{"compound": "bare Cu(111) surface", "system": "tricarbonyl(trimethylenemethane)ruthenium adsorbed on a full inhibitor layer of methanethiol (bound by MeSH → CH3S* + ½ H2; 6.1 per nm²), 1.48 nm² cell, gas at 10 Pa", "method": "transition-state theory on rev-vdW-DF2//r2SCAN+rVV10", "remark": "not checked against measurements; with estimated vibrations", "log10 of the equilibrium fractional coverage by the intact molecule, ignoring reactions (250 °C)": -9.9}
{"compound": "OH-terminated amorphous SiO2 (4.1 OH nm⁻²)", "system": "trimethoxy(phenyl)silane adsorbed, 1.45 nm² cell, gas at 10 Pa", "method": "transition-state theory on ωB97M-V//r2SCAN+rVV10", "remark": "not checked against measurements; one patch of a glass that a learned potential made; the slab has a lower form", "log10 of the equilibrium fractional coverage by the intact molecule, ignoring reactions (250 °C)": -2.1}
{"compound": "bare Co(0001) surface", "system": "WF6 adsorbed, 0.84 nm² cell, gas at 10 Pa", "method": "transition-state theory on r2SCAN+rVV10", "log10 of the equilibrium fractional coverage by the intact molecule, ignoring reactions (250 °C)": -5.6}
{"compound": "OH-terminated amorphous Al2O3 (7.2 OH nm⁻²)", "system": "MoOCl4 adsorbed on a full inhibitor layer of bis(dimethylamino)dimethylsilane (bound by SiMe2(NMe2)2 + H* → SiC4H12N* + C2H7N; 1.8 per nm²), 1.11 nm² cell, gas at 10 Pa", "method": "transition-state theory on HSE06-D3(BJ)//r2SCAN+rVV10", "remark": "not checked against measurements; its electronic state is in doubt; one patch of a glass that a learned potential made; the slab has a lower form; with estimated vibrations", "log10 of the equilibrium fractional coverage by the intact molecule, ignoring reactions (400 °C)": -8.1}